With DFT (r2SCAN), we obtain for LaYSc2Ge2O10 (C2) (remark: doubtful: the cell and its end members may not have kept one structure) a formation energy referenced to the C2/c phases of LaScGeO5 and YScGeO5 of 0.272 meV/atom.